Si(100)-(2×1), with one F on each dimer atom, etch step (*Si)2(*SiF)SiF + Cl2(g) → (*Si)2SiClF + *SiClF (Cl2 breaking the Si-Si dimer bond), 1.18 nm² cell by HSE06-D3(BJ)//r2SCAN+rVV10 with a ωB97M-V cluster correction (remark: not checked against measurements) -> energy change on adsorption of the intact reactant (negative if bound) -0.20 eV
Si0.5Ge0.5(100) in which every dimer has its Si capped by OH and its Ge by H, on alternate sides of the row, etch step (*GeH)(*Si)2Si(OH) + HCl(g) → (*Si)2SiCl(OH) + *GeH2 (HCl breaking the Si-Ge dimer bond), before the step the site Si has bonds of 1.66 (to O), 2.35 and 2.37 (to Si) and 2.47 Å (to Ge), 1.22 nm² slab cell by RPBE//r2SCAN+rVV10 (remark: not checked against measurements; one random arrangement of the alloy) -> energy of adsorption before the reaction step (negative if bound) -0.14 eV, ΔE from the separated reactants to the product -0.36 eV
Ge(110) surface with its remaining dangling bonds terminated by H, reaction GeH3SiH3(g) → GeH3* + SiH3* (dissociative adsorption) at two bonded surface atoms (bare Ge and bare Ge), lateral cell area of 1.36 nm² by r2SCAN+rVV10 (remark: not checked against measurements) -> energy of adsorption before reaction, with negative values for bound states -0.44 eV, reaction energy at the most stable site found, from separated reactants to product -1.99 eV
hydroxylated (101) surface of α-cristobalite SiO2, 4.9 OH nm⁻², all single silanols, reaction O-Mn(C5H5)* + N2H4 → O-Mn(NHNH2)* + CpH (co-reactant's ligand exchange; following O-H* + MnCp2 → O-Mn(C5H5)* + CpH; the grafted Mn is bonded to one O and one OH of the surface), lateral cell area of 1.63 nm² by r2SCAN+rVV10 (remark: not checked against measurements; the reference surface isn't in its lowest form) -> energy of adsorption before reaction, with negative values for bound states -1.08 eV, reaction energy at the most stable site found, from separated reactants to separated products 0.95 eV
alpha-AlF3 (01-12) slab with one surplus AlF3 formula unit on the surface, ligand transfer F* + HI → I* + HF, which hands I to the added Al atom (originally bonded to 5 F), A = 1.92 nm² per surface cell by RPBE//r2SCAN+rVV10 (remark: not checked against measurements) -> energy of adsorption before the reaction step (negative if bound) -0.11 eV, overall reaction energy, separated reactants to separated products 0.47 eV, reaction energy from the separated reactants to the adsorbed products, before desorption 0.28 eV, energy to desorb the gaseous product 0.19 eV
β-phase Si3N4(0001) at coverages of 6.0 NH2 nm⁻² and 6.0 NH nm⁻², reaction Al-N-H* + SiH2Cl2 → Al-N-SiH2Cl* + HCl (next cycle's ligand exchange; following N-H* + AlMe3 → N-AlMe2* + CH4 and then N-AlMe2* + NH3 → N-AlMe(NH2)* + CH4 and then N-AlMe(NH2)* + NH3 → N-Al(NH2)2* + CH4; the grafted Al is bonded to one N and two NH2 of the surface), lateral cell size 1.50 nm² by RPBE//r2SCAN+rVV10 (remark: not checked against measurements) -> energy change on reactant adsorption (adsorbed minus separated) -0.51 eV, overall reaction energy ΔE (isolated reactants → isolated products) 0.17 eV, reaction energy from isolated reactants to adsorbed products (before desorption) -0.13 eV, energy of desorption of the volatile reaction product 0.31 eV
InN(0001)-(2×2)-In_ad, clean surface, reaction Ga(C2H5)3(g) → Ga(C2H5)2* + C2H5* (dissociative adsorption; Ga(C2H5)2 goes to the In adatom and C2H5 to the In rest atom) at an adatom and the nearest rest atom (bare In and bare In), lateral cell area of 1.30 nm² by rev-vdW-DF2//r2SCAN+rVV10 (remark: not checked against measurements; its electronic state is in doubt) -> energy of adsorption before reaction, with negative values for bound states -1.08 eV, ΔE_rxn from the separated reactants to the product -1.15 eV
H/Ge(001)-(2×1), H-covered everywhere but the reaction site, reaction SiH3Cl(g) → SiH2Cl* + H* (dissociative adsorption; SiH2Cl goes to the Ge atom and H to the Sn atom) at the two atoms of one dimer (bare Ge and bare Sn), lateral cell area of 2.56 nm² by rev-vdW-DF2//r2SCAN+rVV10 (remark: not checked against measurements) -> energy of adsorption before reaction, with negative values for bound states -0.42 eV, ΔE_rxn from the separated reactants to the product -0.99 eV
clean amorphous Al2O3 surface, etch step CH3Cl(g) → CH3 (on 1 O) + Cl (on 1 Al), with the surface's O-Al and O-Al formed, and O-Al parted (CH3Cl breaking its C-Cl bond), 1.11 nm² slab model by r2SCAN+rVV10 (remark: not checked against measurements; one patch of a glass that a learned potential made) -> energy change on adsorption of the intact reactant (negative if bound) -0.85 eV, reaction energy ΔEr (product relative to isolated reactants) -1.63 eV
(11-20) face of 4H-SiC terminated by hydrogen, reaction Al(CH3)3(g) + H* → Al(CH3)2* + CH4(g) (exchange with a surface group; the two bonds swap partners) at a surface Si atom, lateral cell size 1.07 nm² by HSE06-D3(BJ)//r2SCAN+rVV10 with a CCSD(T) cluster correction (remark: not checked against measurements) -> energy change on reactant adsorption (adsorbed minus separated) -0.72 eV, overall reaction energy ΔE (isolated reactants → isolated products) -0.28 eV, reaction energy from isolated reactants to adsorbed products (before desorption) -0.46 eV, energy of desorption of the volatile reaction product 0.19 eV
HfF4 (100), ligand transfer F* + AlCl(CH3)2 → CH3* + AlFCl(CH3), which hands CH3 to a top Hf atom (originally bonded to 6 F; already with 2 CH3 in place of as many F), A = 1.52 nm² per surface cell by ωB97M-V//r2SCAN+rVV10 (remark: not checked against measurements) -> energy of adsorption before the reaction step (negative if bound) -1.60 eV, reaction energy ΔE = E(separated products) − E(separated reactants), lowest-energy surface structure found 1.13 eV
clean AlN(10-10), etch step CCl4(g) → CCl3 (on 2 Al) + Cl (on 1 Al), where the CCl3 is held only through its Cl, with no bond from its C to the surface (CCl4 breaking its C-Cl bond), 0.93 nm² slab model by rev-vdW-DF2//r2SCAN+rVV10 (remark: not checked against measurements) -> energy change on adsorption of the intact reactant (negative if bound) -0.91 eV
bare rutile TiO2(110), etch step *TiCl + HCl(g) → *TiCl-Cl + H (on 1 O) (HCl splitting its H-Cl bond; once the site has reacted with 1 HCl), 1.15 nm² cell by ωB97M-V//r2SCAN+rVV10 (remark: not checked against measurements; sensitive to the slab's thickness) -> energy of adsorption before the reaction step (negative if bound) -0.55 eV